## Si vacancy near the pseudomorphic Si$_{0.75}$Ge$_{0.25}$/Si(001) interface, 4.8-Å depth into Si$_{0.75}$Ge$_{0.25}$ relative to interface 1, bonded to 4 Si atoms
HSE06 results
remark: one site in one model; a nearby site is lower; a lower state of another sort isn't counted; includes a wider rearrangement of the stack; this method missed its lab check
vertical level above valence band of Si0.75Ge0.25 (charge 0 to -1): 0.69 eV
relaxation energy after the vertical transition (charge 0 to -1): 0.16 eV
vertical level above valence band of Si0.75Ge0.25 (charge -1 to 0): 0.37 eV
relaxation energy after the vertical transition (charge -1 to 0): 0.16 eV
mass-weighted displacement ΔQ between the charge states (0/-1): 2.8 amu^½ Å